Simulation summary

## monoclinic HfO2 [P21/c, monoclinic], substitutional Ca on the Hf site paired with substitutional W on the Hf site, minimum-energy configuration at every charge state
r2SCAN results
remark: not checked against measurements
transition level above valence band (-1/-2): 3.30 eV
pressure coefficient of the transition level's height above the valence band (-1/-2): 26 meV/GPa
pressure coefficient of the transition level's depth below the conduction band (-1/-2): -20 meV/GPa

## hexagonal La2O3 [P-3m1, trigonal], substitutional Bi on the La site, spin magnetic moments of 0 and 1 μB in charge states 0 and -1, respectively, metastable in charge state 0
DD-r2SCAN results
remark: one charge is never the lowest (negative U)
transition level above valence band (0/-1): 4.48 eV
transition level below conduction band (0/-1): 1.56 eV

## alpha-Al2O3 [R-3c], interstitial Ta, net spin 1 μB at charge +2 and 2 μB at charge +1
r2SCAN results
remark: one charge is never the lowest (negative U); this method missed its lab check
transition level above valence band (+2/+1): 4.40 eV
transition level below conduction band (+2/+1): 2.75 eV

## quartz (SiO2) [P3221, trigonal], substitutional C on the O site paired with interstitial Cu, spin magnetic moments of 1 and 0 μB in charge states -2 and -3, respectively, metastable in charge state -3
HISS results
remark: one charge is never the lowest (negative U); an unsure charge correction; this method missed its lab check
transition level above valence band (-2/-3): 7.99 eV
transition level below conduction band (-2/-3): 0.99 eV

## 4H-SiC, substitutional Be on the Si site paired with substitutional Cl on the C site, minimum-energy configuration at every charge state
DD-r2SCAN results
remark: not checked against measurements
transition level above valence band (0/-1): 3.01 eV
pressure coefficient of the transition level's height above the valence band (0/-1): 7 meV/GPa
pressure coefficient of the transition level's depth below the conduction band (0/-1): -4 meV/GPa

## InGaZnO4 [P2/m], Sn on Ga's site next to a vacancy of Zn, with its cations ordered, net spin 1 μB at charge 0 and 0 μB at charge -1
HSE06 results
remark: one charge is never the lowest (negative U)
transition level above valence band (0/-1): 0.88 eV
transition level below conduction band (0/-1): 2.14 eV

## HfZrO4 [Pc], vacancy of O next to a vacancy of O, on the O site with 2 Hf + 2 Zr neighbours at a mean 2.19 Å and the O site with 2 Hf + 2 Zr neighbours at a mean 2.19 Å, net spin 1 μB at charge -1 and 0 μB at charge -2, in a metastable form at charge -2
HSE06 results
remark: one charge is never the lowest (negative U)
transition level above valence band (-1/-2): 5.16 eV
transition level below conduction band (-1/-2): 0.46 eV